r2SCAN+rVV10 gives isolated Ti adatom on an unsupported hBN monolayer a stable charge state at midgap Fermi level of 0.00 e.
r2SCAN+rVV10 gives Nb on Mo's site beside an adatom of H in free-standing monolayer 2H-MoTe2 a stable charge state at midgap Fermi level of 0.00 e.
dielectric-dependent range-separated hybrid r2SCAN predicts that substrate-free 1L 2H-MoSe₂ with one P adatom has a stable charge state at midgap Fermi level of 0.00 e, a most positive stable charge state of 1 e and a minimum stable charge state of -1 e.
HSE06 predicts that substrate-free 1L 2H-WSe₂ with one Br adatom has a stable charge state at midgap Fermi level of -1 e, a most positive stable charge state of 0.00 e and a minimum stable charge state of -1 e.
HSE06 predicts that Ti on S's site in free-standing monolayer 2H-MoS2 has a stable charge state at midgap Fermi level of 0.00 e, a most positive stable charge state of 1 e and a minimum stable charge state of -1 e.
rev-vdW-DF2 gives S atom adsorbed on the surface of a freestanding 1T-SnS₂ monolayer a stable charge state at midgap Fermi level of 0.00 e.
r2SCAN+rVV10 predicts that Mn_W–H_ad complex in free-standing monolayer 2H-WS₂ has a stable charge state at midgap Fermi level of 0.00 e.
HSE06 gives Ti_int inside the layer in free-standing InSe monolayer a stable charge state at midgap Fermi level of 1 e, a most positive stable charge state of 2 e and a minimum stable charge state of -1 e.
HSE06 gives O-for-Se substitution in a freestanding 1T-phase PtSe₂ monolayer a stable charge state at midgap Fermi level of 0.00 e and an exclusively stable charge state of 0.00 e.
r2SCAN+rVV10 predicts that substitutional Re on the Mo site in freestanding MoSi₂N₄ monolayer has a stable charge state at midgap Fermi level of 1 e.
r2SCAN+rVV10 predicts that Pd-for-Pt substitution in a freestanding 1T-phase PtS₂ monolayer has a stable charge state at midgap Fermi level of 0.00 e.
HSE06 gives a vacancy of S in free-standing monolayer 1T-HfS2 a stable charge state at midgap Fermi level of 2 e, a most positive stable charge state of 2 e and a minimum stable charge state of 0.00 e.